DFT results

At the ωB97X-D3(BJ) level, the reaction of VOCl3 with HI to form VOCl2I and HCl in the gas phase shows a bond length r(V–Cl) (reactant 1, reacting bond) of 2.12 Å, a Mayer's bond order for the reacting vanadium-chlorine bond in the first-listed reactant of 1.12, a Hirshfeld stockholder charge of the first reactant's vanadium atom of 0.45 e, a separation between the H and I atoms of the second reactant's reacting bond of 1.61 Å and a Mayer bond order (MBO) of the reactive H–I bond in the second reactant of 0.99.
According to ωB97X-D3(BJ), the transition state of the gas-phase ligand exchange VOCl3 + Al(N(CH3)2)3 → VO(N(CH3)2)Cl2 + Al(N(CH3)2)2Cl (singlet path, step 1 of 2) has a length of the V–Cl bond that is cleaved in the reaction of 2.20 Å, a Mayer bond order of the reaction's scissile V–Cl bond of 1.03, a length of the Al–N bond that is cleaved in the reaction of 1.90 Å, a Mayer bond order of the reaction's scissile Al–N bond of 0.70, a V–N separation for the bond created by the reaction of 2.17 Å and a V-N Mayer bond order (bond formed by the reaction) of 0.58.
At the ωB97X-D3(BJ) level, the gas-phase protolysis TS, VOCl3 + (CH3)2NNH2 ⟶ VO(CH3N(CH3)NH)Cl2 + HCl (singlet path) shows a breaking V–Cl bond length of 3.15 Å, a Mayer bond order for the V-Cl bond being cleaved of 0.18, a breaking H–N bond length of 1.15 Å, a Mayer bond order for the H-N bond being cleaved of 0.57, a r_V–N (forming bond) of 1.99 Å and a Mayer bond order between the bond-forming V and N atoms of 1.17.